Simulation summary

| Formula | Space group | System | Method | Remark | Result |
|---|---|---|---|---|---|
| bare monoclinic ZrO2(001) | - | ordered monolayer of the phosphonic acid C18H39O3P (R-PO(OH)2 → RPO3H* + H*, R = octadecyl, H* on a surface anion), 2.48 molecules per nm², 2 per cell | BEEF-vdW on rev-vdW-DF2 geometries | this kind of calculation missed its lab check; such changes were mostly too negative; the surface may rebuild to a lower form; protons moved, so the layer isn't quite the equation's product; includes a rearrangement of the surface | change in work function on coating (the step in the vacuum level, with no band bending) -1.43 eV |
| Cl_i defect in amorphous In-Ga-Zn oxide, cation ratio In:Ga:Zn = 1:2:1 | - | at a site where it is a chloride anion at net charge -1, Cl bound to neighboring Zn at 2.30 Å and In at 2.82 Å, electron chemical potential at the CBM, μ_Cl = ½μ(Cl2) | HSE06 | a learned potential made the glass; not checked against measurements; one site in one model | formation energy (charge -1) -0.07 eV |
| the aqueous cleavage of the Si-N bond of Si(OSi(OH)3)(OH)2-NHSiH3 (a cluster model of nitride with silica on it) by HF with HCl | - | 3 further explicit waters, etchant at 1 mol/L, its parts already together, associative path | ωB97M-V/C-PCM//B3LYP-D4 | this method missed its lab check; the change with temperature is unreliable; ωB97M-V's Si-N barriers are far below those from measured etch rates | log10 of the Eyring rate per bond in s⁻¹ (80 °C, 1 mol/L of preassociated etchant) 9.5 |
| aqueous cleavage of the Ge-Ge bond of Ge(OH)2-Ge on an edge of a ten-atom cage cut from germanium and capped with H, as on a (100) face (a cluster model of germanium) by water | - | direct mechanism in pure water, no adduct, 3 extra explicit H2O | ωB97M-V/C-PCM//B3LYP-D4 | this method missed its lab check | Gibbs energy of the reactant complex relative to the separated reactants (25 °C) 9.8 kJ/mol; Gibbs energy of the intermediate relative to the separated reactants (with the bond broken and a new group on the center, 25 °C) 126.0 kJ/mol; Gibbs energy of the second transition state relative to the separated reactants (H transfer, 25 °C) 126.0 kJ/mol; Gibbs energy of the product complex relative to the separated reactants (25 °C) 34.4 kJ/mol |
| Ni3Si | Pm-3m | bound S–vacancy pair, with the vacancy on the Si site,, sulfur with 12 Ni in its first coordination shell | r2SCAN | - | shortest S-Ni distance 2.47 Å; distance of S from the nearest ideal Si site (a vacated one) 0.00 Å |
| amorphous InGaZnO_x (In/Ga/Zn molar ratio 3/2/1) | - | O atom (bonded to 3 In and 1 Ga; 3.98 Å from the defect) at interstitial H (charge -1; as a hydroxyl; nearest metals Zn at 2.2 Å, Zn at 2.4 Å, Zn at 2.5 Å, In at 3.0 Å and In at 3.1 Å) | r2SCAN | not checked against measurements; a learned potential made the glass; the structure isn't a minimum in HSE06; it may ionize in a larger cell; metals trap two of the electrons, and in HSE06 such forms are almost never as stable as charge +1; without the cell's charged background, about 0.2 eV higher per unit of positive charge; with the core hole its sign may differ | initial-state O 1s binding-energy shift (relative to its element's mean in the defect-free film) 0.19 eV; initial-state O 1s binding-energy shift (relative to the same atom without the defect) -0.12 eV |
| RhAl | Pm-3m | ruthenium incorporated on the aluminum sublattice (Ru_{Al}), element-rich limits at μi = μi(pure element) or where a vacancy formation energy reaches zero, other compounds neglected | PBEsol on r2SCAN geometries | not checked against measurements | solution energy (Rh-rich, Ru from bulk Ru) 1.62 eV; solution energy (Al-rich, Ru from bulk Ru) 3.55 eV |
| P-4m2 phase of Si3Ge with tellurium substituted for 0.694% of its silicon atoms (2.5×10²⁰ dopants per cm³) | - | long-range-ordered alloy, q = 0 dopant with periodic images, nearest neighbors 2 Si and 2 Ge, r2SCAN lattice of the undoped host, site point group mm2, no SOC | TASK on r2SCAN geometries | not checked against measurements; another form is close in energy, and other methods may prefer it; its carriers are neither clearly free nor bound | energy of the conduction valley at 0.33 of the way from Γ to Z relative to the band edge (undoped host) 0.254 eV; change on doping in the energy of the conduction valley at 0.33 of the way from Γ to Z relative to the band edge 0.049 eV |
| *CH3C(O)O + *O → *CH2C(O)O + *OH on Pt(111) | - | - | harmonic transition-state theory on RPBE//rev-vdW-DF2 | - | log10 of the forward rate constant in s⁻¹ (200 °C, per site at unit coverages) -7.9; log10 of the forward rate constant in s⁻¹ (300 °C, per site at unit coverages) -4.4; log10 of the forward rate constant in s⁻¹ (400 °C, per site at unit coverages) -1.9; log10 of the backward rate constant in s⁻¹ (300 °C, per site at unit coverages) 4.6 |
| rock-salt MgO | - | vacancy–nitrogen complex (v_{Mg}–N_{O}), charge +1, Cs symmetry, local vibrational mode: the only one, mainly a stretch of O-N | r2SCAN | its lab check passed, but had no case like this | isotope shift of the harmonic wavenumber (¹⁵N in place of ¹⁴N at the defect's N) -20.9 cm-1; isotope shift of the harmonic wavenumber (¹⁸O in place of ¹⁶O at an O 1.32 Å from the defect's N) -29.0 cm-1 |
| amorphous In-Ga-Zn oxide (In:Ga:Zn = 4:1:1) | - | In atom (bonded to 6 O; 3.32 Å from the defect) at interstitial H (charge -1; as H on metal; nearest metals In at 1.8 Å, Zn at 2.0 Å, In at 2.6 Å, Ga at 3.0 Å and Ga at 3.2 Å) | LAK on r2SCAN geometries | such values missed their lab check, which had only other elements; a learned potential made the glass; usually not the lowest form at this charge | quadrupole coupling C_Q of ¹¹⁵In -105 MHz |
| WC | P-6m2 | WC-type, [0001] tension under a constant hydrostatic tensile stress of 2 GPa, other stress components relaxed, stress and strain relative to the hydrostatic state | RPBE | - | true tensile stress (at 1% tensile strain) 8.25 GPa; true tensile stress (at 2.5% tensile strain) 19.9 GPa; true tensile stress (at 5% tensile strain) 37.2 GPa; true tensile stress (at 7.5% tensile strain) 51.9 GPa; true tensile stress (at 10% tensile strain) 64.4 GPa |
| CH3N(CH3)CH2C(CH3)O(ads) → CH3N(CH3)CHC(CH3)O(ads) + H(ads) on Al/Cu-terminated η2-CuAl(001) in the b < c < a axis setting | - | - | r2SCAN+rVV10//rev-vdW-DF2 | the same calculation in rev-vdW-DF2 missed its lab check; a much lower path may exist | activation barrier from the adsorbed reactant 1.27 eV; energy of the transition state relative to the gas-phase reactant -1.67 eV |
| formation of [Sc(SO4)(H2O)5]⁺(aq) from [Sc(HSO4)(H2O)6]²⁺(aq) with release of H⁺ and H2O into solution | - | ligand, in any protonation state: sulfate | r2SCAN-D4/SMD//B3LYP-D4 with 12 explicit outer waters | the same calculation in ωB97M-V/SMD missed its lab check; the method's mean absolute error on like measurements is 2.6 log units | pKa at 25 °C -4.9 |
| a-Ga-Zn-O (cation ratio Ga:Zn = 1:2) | - | Zn atom (bonded to 3 O and 1 H; to 4 O without the defect; 2.12 Å from the defect) at an O vacancy holding one H (charge +1; as H on metal; the missing O was bonded to 1 Ga and 3 Zn; nearest metals Ga at 1.7 Å, Zn at 2.2 Å, Zn at 2.3 Å, Zn at 2.6 Å and Zn at 3.4 Å) | r2SCAN | such values missed their lab check; a learned potential made the glass | quadrupole coupling C_Q of ⁶⁷Zn 42.6 MHz; field-gradient asymmetry η 0.26 |
| gas-phase dissociative ionization e⁻ + Mo(NtBu)(OH) → Mo(OH) + NtBu⁺ (rearranged) + 2 e⁻ | - | - | CCSD(T)//ωB97X-D3(BJ) | not checked against measurements; some of this molecule's thresholds have a large triples correction | thermochemical threshold energy at 0 K 11.34 eV |
| wurtzite-type AlN with lithium substituted on 8.33% and vanadium on 8.33% of the cation sites | - | stress-free, one Al40Li4V4N48 SQS, most favourable unconstrained ferroelectric reversal path identified in a cell of 48 f.u. | HSE06 on r2SCAN+rVV10 geometries | a structure wasn't relaxed in its final electronic state; a structure has almost no gap, so the k-mesh may be too coarse; an electronic state is unsure | calculated band gap (at the transition state) 0.6 eV |
| Ru-segregated Ir(111)/wz-AlN(000-1) coincidence interface, N-terminated | - | area per solute 0.77 nm², supercell with 4:3 surface cells, rotation angle 30°, in-plane strains in AlN of 1% and 1% | r2SCAN | this method missed its lab check; an idealized interface, with no sites tried inside the AlN; the fracture surfaces are metastable | Rice-Wang change in the work of separation per solute atom (negative if embrittling) (solute on the Ir fracture surface) -0.06 eV; change in the work of separation per area (solute on the Ir fracture surface) -0.01 J/m² |
| vacant oxygen site near the boundary between amorphous SiO2 and the (-201) face of β-phase Ga2O3 | - | 5.7 Å deep in the a-SiO2 layer measured from interface 1, bonded to 2 Si | HSE06 | one site in one model; a metastable level; not converged with the cell's size; this method missed its lab check; includes rebonding | vertical level above valence band of β-Ga2O3 (charge +2 to +1) 4.75 eV; relaxation energy after the vertical transition (charge +2 to +1) 1.97 eV; mass-weighted displacement ΔQ between the charge states (+2/+1) 14.3 amu^½ Å |
| S/Mo(321) (stepped surface) | - | S at 1.8 at./nm², strongest binding site | rev-vdW-DF2 | - | largest displacement of a host atom 0.08 Å; strain energy of the host lattice 0.11 eV |
| a-In-Ga-O (cation ratio In:Ga = 1:2) | - | Ga atom (bonded to 4 O; 3.80 Å from the defect) at interstitial H (charge +1; as a hydroxyl; nearest metals Ga at 2.5 Å, Ga at 2.7 Å, Ga at 2.7 Å, In at 2.7 Å and Ga at 3.3 Å) | r2SCAN | not checked against measurements; a learned potential made the glass; without the cell's charged background, about 0.2 eV higher per unit of positive charge; with the core hole its sign may differ | initial-state Ga 1s binding-energy shift (relative to its element's mean in the defect-free film) 0.21 eV; initial-state Ga 1s binding-energy shift (relative to the same atom without the defect) 0.06 eV |
| SiCl4 on Si-terminated NiSi2(111) with a preadsorbed CH3 density of 3.5 × 10¹⁴ cm⁻² | - | lateral cell area: 1.15 nm² | r2SCAN+rVV10//rev-vdW-DF2 | the same calculation in rev-vdW-DF2 missed its lab check on clean surfaces | adsorption energy (negative if bound) -0.43 eV; change in adsorption energy from the clean surface (positive if weaker) -0.01 eV |
| 4H-SiC | P63mc | phosphorus–magnesium complex (P_{Si}–Mg_{Si}), 4H polytype, charge 0, spin 1/2, on the quasi-cubic site of Si and the quasi-cubic site of Si, about C1 symmetry, nucleus: C with 4 Si at 1.88 to 1.90 Å, 2.88 Å from the atom with the most spin | r2SCAN on HSE06 geometries | - | net spin on the atom (in its Voronoi cell) 0.057 electrons |
| unsupported 6-cation-layer ZrO2 (111) slab cleaved from the monoclinic P21/c phase | - | adsorbate-free, 1 Sr substituted for Zr and 1 O removed per 49 Å² cell, Sr one cation layer below the outermost | r2SCAN+rVV10 | not checked against measurements; includes a lasting rearrangement of the host; the k-mesh can miss a band edge | ionisation energy (face near the dopants) 6.59 eV; ionisation energy (far face) 7.11 eV; electron affinity (face near the dopants) 2.53 eV; electron affinity (far face) 3.05 eV; calculated band gap (counting any surface states) 4.1 eV |
| Si-I | - | zinc–platinum complex (Zn_{Si}–Pt_{Si}), charge -1, spin 1/2, about Cs symmetry, nucleus: Si with 1 Pt at 2.34 Å and 3 Si at 2.35 to 2.36 Å, 2.34 Å from the atom with the most spin | PBEsol on HSE06 geometries | sensitive to the k-mesh; rough, as it's sensitive to the k-mesh; the isotropic part lacks core polarization | isotropic ²⁹Si hyperfine coupling a -16.9 MHz; axial ²⁹Si hyperfine coupling b (A∥ = a + 2b) -9.46 MHz |
| gas-phase dissociation Hf(NMe2)3(NSi2H6) → Hf(NMe2)3 + NSi2H6 | - | - | ωB97M-V//ωB97X-D3(BJ) | not checked against measurements | bond dissociation energy at 0 K 5.20 eV |
| Mo_3 cluster on the clean GaAs(110) surface | - | lowest-energy motif found, surface reactions not excluded | r2SCAN+rVV10 | this method missed its lab check; may include a change of the surface itself; an atom lies within the surface; it reacts with the surface, and a lower structure may well be missing | binding energy per atom against isolated adatoms (positive if bound) 0.91 eV |
| α-quartz SiO2 | - | tin–sulfur complex (Sn_{Si}–S_{O}), charge +3, spin 1/2, about C1 symmetry, nucleus: O with 2 Si at 1.62 Å, 2.86 Å from the atom with the most spin | HSE06 | - | isotropic ¹⁷O hyperfine coupling a -14.7 MHz; axial ¹⁷O hyperfine coupling b (A∥ = a + 2b) -3.24 MHz; quadrupole coupling eQVzz/h of ¹⁷O -5.34 MHz; field-gradient asymmetry η 0.27; net spin on the atom (in its Voronoi cell) 0.023 electrons; net s spin on the atom (in its PAW sphere) 0.002 electrons |
| the reaction Ni(CH2CHCH)(Cp)* → Ni(Cp)* + CH2CHCH* on Ni/Si-terminated NiSi(010) (axes b < a < c) | - | - | harmonic transition-state theory on rev-vdW-DF2 | this method missed its lab check on barriers | log10 of the backward rate constant in s⁻¹ (300 °C, per site at unit coverages) 0.8 |
| reaction SiH3CH3* → CH3* + SiH3* on Si-terminated MnP-type RhSi(011) (axes b < a < c) precovered with 8.8 CH3 per nm² | - | lateral cell area: 1.58 nm² | harmonic transition-state theory on RPBE//rev-vdW-DF2 | the layer has a lower arrangement that the search missed; counts from the reactant's rearranged layer; the top may be too high, as its layer is in a higher form than the reactant's; the search may have missed a lower arrangement of the layer; only an estimate, as no saddle converged | log10 of the reaction probability per collision from the gas (300 °C, if the layer doesn't block it) -42.4 |
| h-BN | - | magnesium–boron complex (Mg_{B}–B_{N}), at the measured lattice, charge +2, spin 1/2, about Cs symmetry, nucleus: N with 3 B at 1.45 to 1.49 Å, 3.11 Å from the atom with the most spin, mean of 2 alike | DD-PBE0 on HSE06 geometries | - | isotropic ¹⁴N hyperfine coupling a 0.97 MHz; axial ¹⁴N hyperfine coupling b (A∥ = a + 2b) 1.41 MHz; quadrupole coupling eQVzz/h of ¹⁴N 0.97 MHz; net spin on the atom (in its Voronoi cell) 0.025 electrons |
| polar orthorhombic (Pca21) Hf0.5Zr0.5O2 with Sr on 3.12% of the cation sites and compensating vacancies on 1.56% of the O sites | - | (001) film at -1% biaxial strain, one quasi-random Zr16Hf15SrO63 cell | r2SCAN+rVV10 | - | mean bond length of Sr 2.432 Å |